orthorhombic InAlGeS [#24] by r2SCAN meta-GGA → bulk modulus 58 GPa
cubic Li₂CuSn [#225], (110) facet by r2SCAN meta-GGA → work function 3.53 eV
Cu2CdO4 [I41/a] by r2SCAN meta-GGA → magnetic moment 0.00 μB/atom
Mn5Si3-type pentatitanium trisilicide by DFT (PBEsol) → mean energy of a set of vacancies 2.62 eV
cubic Pr₃AsBr₃ [#214] by r2SCAN+rVV10 → volume 30.5 Å³/atom
SrZn3Ga [I4mm], (110) surface by r2SCAN meta-GGA → work function 3.64 eV
trigonal Ti₃VAl₂N₂ [#156], neutral N vacancy defect, N-rich limit by r2SCAN meta-GGA → formation energy 4.17 eV
tetragonal Ta₂Se [#129], (001) facet by r2SCAN+rVV10 → surface energy 0.28 J/m2
tetragonal tristrontium silicate (Sr₃SiO₅) [#140] by r2SCAN meta-GGA → density 4.83 g/cm³, energy above competing phases 11 meV/atom, cohesive energy 5.91 eV/atom
orthorhombic SrEr₂O₄ [#62] by HSE06 hybrid DFT (remark: 4f levels left out) → computed least direct gap 5.34 eV, computed band gap with spin-orbit coupling 5.32 eV
rhombohedral NdCo₁₂B₆ [#166] by r2SCAN meta-GGA → shear modulus 122 GPa, Young's modulus 307 GPa
rhombohedral Na₃AuSe₂ [#167] by r2SCAN+rVV10 → binding energy of a hydrogen-like donor 200.8 meV, orbital radius of a hydrogen-like donor 4.9 Å, static permittivity that screens a point charge 7.4
orthorhombic Y₂AgSe [#63], (111) facet by r2SCAN meta-GGA → surface energy 0.82 J/m2
Ti3GeO8 [Cmmm] by HSE06 hybrid DFT → computed least direct gap 3.14 eV, computed band gap with spin-orbit coupling 3.14 eV
hexagonal Hf₄GaN₂ [#194], (202̄1) facet by r2SCAN meta-GGA → work function 3.84 eV
tetragonal Cd₈Zn₂₃AuTe₃₂ [#111] by r2SCAN+rVV10 → formation energy -0.49 eV/atom